Simulation summary

* amorphous Si2N2O, reaction Si-O + HF → Si-F + H-O of one molecule with one Si-O bond, at one 1.61 Å bond picked as typical, with the attacked Si bonded to 3 O and 1 N, and the leaving O to 2 Si at an angle of 122° to the bond: PBE0-D3(BJ) on r²SCAN+rVV10 geometries (remark: a learned potential made the glass) theoretical HOMO–LUMO gap at Γ of the initial molecule-free cell 5.91 eV, theoretical supercell band gap at Γ with the unreacted molecule nearby 5.96 eV
* gas-phase reaction TiI(OMe)3 → Ti(OMe)3 + I: CCSD(T)//PBE0-D3(BJ) DH_298 (bond dissociation enthalpy) 281.2 kJ/mol
* SiO2 on InGaZnO4 (both amorphous), O atom (bonded to 1 H at 0.97 Å, 1 Zn at 2.13 Å and 2 In at 2.25 to 2.29 Å; bonded to the added H; 2.4 Å into the amorphous InGaZnO4 from the interface) at a Ga vacancy with added H (charge 0; 2.8 Å into the amorphous InGaZnO4 from the interface) in a stack: r²SCAN ΔSCF on HSE06 geometries (remark: atoms' shifts narrowly missed their lab check; one small model of the interface; includes a wider rearrangement of the stack) defect-induced shift in the O 1s binding energy of the same atom 1.28 eV
* pre-reactive complex for the protonolysis reaction TiCl4 + H2O2 → Ti(OOH)Cl3 + HCl in the gas phase, singlet spin state: ωB97M-V//ωB97X-D3(BJ) (remark: not checked against measurements) H_rel (298 K, separated reactants as zero) -33.5 kJ/mol